DFT results

compound & case & theory & remark & result \\
\hline
reaction AlCpI* → AlI* + (Cp)* on Al/Cu-terminated θ-CuAl2(101) & - & optB88-vdW//rev-vdW-DF2 & the same calculation in rev-vdW-DF2 missed its lab check & E_TS − E_IS, with the adsorbed reactant as initial state 0.29 eV \\
decomposition of adsorbed SiI3OCH(CH3)2 to adsorbed CH3CH(CH3)O and adsorbed SiI3 on Si/Ti-terminated Ti5Si3(0001) & - & rev-vdW-DF2 & this method missed its lab check; the program warned about an electronic state; an adsorbate has partly split; it probably has a faster way to split; further bonds break past the saddle & E_TS − E_IS, with the adsorbed reactant as initial state 0.52 eV \\
dissociation of adsorbed CH3F into adsorbed CH3 and F on the Hf/N-terminated HfN(100) surface & - & RPBE//rev-vdW-DF2 & a structure isn't fully relaxed & E_TS − E_IS, with the adsorbed reactant as initial state 0.30 eV; transition-state energy referenced to the vapor-phase reactant 0.29 eV \\
dissociation of adsorbed N(CH3)2 into adsorbed CH3NCH2 and adsorbed H on Si-terminated MnP-type RhSi(011) (axes b < a < c) precovered with 12.6 Si atoms/nm² & 1.58 nm² of surface per periodic cell & optB88-vdW//rev-vdW-DF2 & the same calculation in rev-vdW-DF2 missed its lab check on clean surfaces' barriers; the surface itself rearranges; the search may have missed a lower arrangement of the layer; the barrier may be too low, as DFT didn't follow the whole path & E_TS − E_IS, with the adsorbed reactant as initial state 0.94 eV; activation barrier for the back reaction starting from separately adsorbed products 1.23 eV; transition-state energy relative to that on the clean surface, both referenced to the gas phase 0.26 eV \\
the reaction IrF3* → IrF2* + F* on Ir(100) & - & RPBE//rev-vdW-DF2 & further bonds break past the saddle & E_TS − E_IS, with the adsorbed reactant as initial state 0.35 eV \\
Al(CH3)2Cl* scission to Al(CH3)2* + Cl* on Al-terminated RuAl (100) precovered by 5.6 Cl nm⁻² & 1.07 nm² of surface per periodic cell & optB88-vdW//rev-vdW-DF2 & the same calculation in rev-vdW-DF2 missed its lab check on clean surfaces' barriers; the search may have missed a lower arrangement of the layer; only an estimate, as no saddle converged & E_TS − E_IS, with the adsorbed reactant as initial state 1.04 eV; transition-state energy relative to that on the clean surface, both referenced to the gas phase 0.59 eV \\
the reaction SiH3N(CH3)2* → SiH2N(CH3)2* + H* on Si-terminated NiSi2(111) precovered with 1.7 PF3 per nm² & 1.15 nm² cell & rev-vdW-DF2 & this method missed its lab check on clean surfaces' barriers; an adsorbed state may be short-lived; the barrier may be too high, as the path starts above the reactants' lowest state; the saddle has no imaginary mode on a rigid slab & E_TS − E_IS, with the adsorbed reactant as initial state 0.55 eV \\
reaction MoH2Cp2* → MoH2(Cp)* + (Cp)* on Mo(110) precovered with 4.6 NH per nm² & 1.75 nm² of surface per periodic cell & optB88-vdW//rev-vdW-DF2 & the same calculation in rev-vdW-DF2 missed its lab check on clean surfaces' barriers; an adsorbate's ring lies on the surface, and has nearly left its metal & E_TS − E_IS, with the adsorbed reactant as initial state 0.35 eV \\
RuH2(PF3)4* → RuH(PF3)4* + H* on Ru(0001) already carrying 5.7 × 10¹⁴ CO/cm² & 1.59 nm² of surface per periodic cell & optB88-vdW//rev-vdW-DF2 & the same calculation in rev-vdW-DF2 missed its lab check on clean surfaces' barriers; it may split as it lands & E_TS − E_IS, with the adsorbed reactant as initial state 0.15 eV \\
Ta(NH3)I5* → TaI5* + NH3* on TaN(10-11) (ε phase, N-term.) & - & r²SCAN+rVV10//rev-vdW-DF2 & the same calculation in rev-vdW-DF2 missed its lab check; the path may rise further; only an estimate, as no saddle converged; a reactant or product has no intact minimum; further bonds break past the saddle & E_TS − E_IS, with the adsorbed reactant as initial state 0.02 eV \\
the reaction AlCl3* → AlCl2* + Cl* on Al/Ir-terminated IrAl(110) precovered with 3.9 Al per nm² & 1.02 nm² cell & r²SCAN+rVV10//rev-vdW-DF2 & the same calculation in rev-vdW-DF2 missed its lab check on clean surfaces' barriers; it may split as it lands & E_TS − E_IS, with the adsorbed reactant as initial state 0.74 eV \\
reaction Co(acac)2* → Co(CH3C(O)CHC(CH2)O)(acac)* + H* on Si-terminated CoSi2(111) precovered with 2.7 N(CH3)2 per nm² & 1.49 nm² cell, acac: acetylacetonate & optB88-vdW//rev-vdW-DF2 & the same calculation in rev-vdW-DF2 missed its lab check on clean surfaces' barriers & E_TS − E_IS, with the adsorbed reactant as initial state 0.91 eV; transition-state energy referenced to the vapor-phase reactant -0.98 eV; transition-state energy relative to that on the clean surface, both referenced to the gas phase 0.60 eV \\